[ωB97M-V//r2SCAN+rVV10] OH-terminated α-cristobalite SiO2(101) (single silanols, 4.9 OH/nm²), (1-ethyl-1,4-cyclohexadiene)(ethylbenzene)ruthenium adsorbed, surface cell area 1.63 nm² (remark: not checked against measurements): molecular adsorption energy (negative if bound) = -1.08 eV
[r2SCAN+rVV10] clean W(110), MoCl5 adsorbed on a full inhibitor layer of acetone (bound by acetone → C3H5O* + ½ H2; 4.7 per nm²), surface cell area 1.48 nm² (remark: not checked against measurements; the adsorbed precursor is ionized, so this holds only at about one per cell): molecular adsorption energy (negative if bound) = -1.95 eV
[RPBE//r2SCAN+rVV10] TiN(111), with a full layer of O in the places of the next N, and H on one O in three, carrying the product of O-H* + WF6 → O-WF5* + HF, H2 adsorbed, 0.93 nm² cell (remark: not checked against measurements): molecular adsorption energy (negative if bound) = 0.00 eV
[r2SCAN+rVV10] clean Ru(0001), H2 adsorbed on a full inhibitor layer of 1-hexyne (bound by BuCCH → C6H9* + ½ H2; 6.3 per nm²), surface cell area 1.57 nm² (remark: this method missed its lab check on layers' densities and losses): molecular adsorption energy (negative if bound) = -0.04 eV
[rev-vdW-DF2//r2SCAN+rVV10] amorphous HfO2 with 6.7 OH per nm², H2O adsorbed on a full inhibitor layer of butanoic acid (bound by nPrCOOH + OH* → C4H7O2* + H2O; 5.0 per nm²), 1.19 nm² cell (remark: r2SCAN+rVV10 missed its lab check on layers' densities and losses; one patch of a glass that a learned potential made): molecular adsorption energy (negative if bound) = -0.73 eV